antiparallel bilayer of BN with its upper layer shifted 7/12 of the cell's long diagonal from Ab Ac stacking, sites lettered from the bottom, anions in capitals, Ab Ba is at 1/3; r²SCAN+rVV10 (remark: not checked against measurements); energy relative to Ab Ba stacking 5.20 meV per unit cell; interlayer distance between facing atomic planes 3.344 Å